Simulation summary

* intermetallic Mn6FeCo5 in Immm, no. 71: DFT-r2SCAN (remark: doubtful: the cell isn't fully relaxed) density of states within about 0.4 eV of the Fermi level 0.647 states/eV per atom, spin polarisation near the Fermi level 62.91 %, largest spin moment on one atom 3.212 μB
* Ru5Co in P-3m1: DFT-r2SCAN density of states within about 0.4 eV of the Fermi level 0.851 states/eV per atom, spin polarisation near the Fermi level -8.11 %, largest spin moment on one atom 1.789 μB
* Cu2SnTe3 in Cm, Mg substituting for Sn, 1 in 5: DFT-HSE06 density of states within about 0.4 eV of the Fermi level 0.247 states/eV per atom
* strontium magnesium indium germanide (Sr2Mg4InGe3) in P-4m2, no. 115, neutral vacancy on the germanium sublattice (V_Ge) (4-fold site), periodic cell with 30 atoms: DFT-r2SCAN density of states within about 0.4 eV of the Fermi level 0.253 states/eV per atom
* L12 Pt3In in Pm-3m, Sn substituting for Pt, 1 in 24: DFT-HSE06 density of states within about 0.4 eV of the Fermi level 0.406 states/eV per atom
* Cu3SbSe4 in I-42m, Na substituting for Sb, 1 in 4: DFT (LDA) density of states within about 0.4 eV of the Fermi level 0.529 states/eV per atom
* niobium vanadium molybdenum silicide (NbV2Mo3Si2) in C2, no. 5: DFT-r2SCAN density of states within about 0.4 eV of the Fermi level 0.460 states/eV per atom, energy of mixing from V3Mo3Si2 and Nb3Mo3Si2 in the R32 structure 26.32 meV/atom
* Mo2Ir3Co3 in P-6m2, Ru substituting for Co, 1 in 9: r²SCAN+rVV10 density of states within about 0.4 eV of the Fermi level 0.599 states/eV per atom, spin polarisation near the Fermi level -7.36 %, net spin moment of the cell 9.69 μB, largest spin moment on one atom 1.540 μB
* intermetallic YTiCu5Pd in Pmm2, no. 25: DFT-r2SCAN density of states within about 0.4 eV of the Fermi level 0.569 states/eV per atom, energy of mixing from YTiPd6 and YTiCu6 in the Pmm2 structure -15.36 meV/atom
* 6H-BaFeO3 in P63/mmc, Ir substituting for Fe (site 1 of 2), 1 in 6: DFT-r2SCAN density of states within about 0.4 eV of the Fermi level 0.192 states/eV per atom, spin polarisation near the Fermi level -20.00 %, net spin moment of the cell 23 μB, largest spin moment on one atom 3.914 μB
* Ag6Cu5Al in Amm2, neutral Cu vacancy (next to 4 Ag and 8 Cu), 36-atom cell: r²SCAN+rVV10 density of states within about 0.4 eV of the Fermi level 0.296 states/eV per atom
* intermetallic RuIrNi2Al4 in R-3m, no. 166, copper on the iridium site (Cu_Ir), 1 out of 4: DFT-HSE06 density of states within about 0.4 eV of the Fermi level 0.352 states/eV per atom
* cesium silver lead bromide (Cs2AgPbBr6) in I4/m, no. 87: vdW-DF3-opt1 density of states within about 0.4 eV of the Fermi level 0.181 states/eV per atom
* lanthanum palladium germanide (LaPd2Ge) in Pnma, no. 62, cadmium on the palladium site (Cd_Pd), 1 out of 16: DFT-PBEsol density of states within about 0.4 eV of the Fermi level 0.454 states/eV per atom
* NaBi2 in Fd-3m, K substituting for Na, 12.5% K: AM05 (remark: doubtful) density of states within about 0.4 eV of the Fermi level 0.292 states/eV per atom
* intermetallic Fe6CoNi in R-3m, no. 166, neutral nickel-on-iron antisite defect (Ni_Fe) (next to 3 Co, 4 Fe and 1 Ni), periodic cell with 32 atoms: DFT-r2SCAN density of states within about 0.4 eV of the Fermi level 0.551 states/eV per atom, spin polarisation near the Fermi level -48.98 %, net spin moment of the cell 74.53 μB, largest spin moment on one atom 3.020 μB